Q: What does DD-r2SCANH with spin-orbit coupling give for tetragonal AuI [P4_2/ncm]?
A: The energy by which the lowest direct gap exceeds the band gap with the DD-r2SCANH functional is 0.48 eV.

Q: What does r²SCAN give for orthorhombic KGaTe2 [Fdd2]?
A: The volume per atom is 36.7 Å³ per atom.

Task: estimate the r2SCAN+rVV10 result for KPt4Ge2 [P42/mnm].
Answer: B0 156 GPa

Task: estimate the r²SCAN result for hcp Y [P63/mmc].
Answer: formation energy per atom 0.00 eV atom⁻¹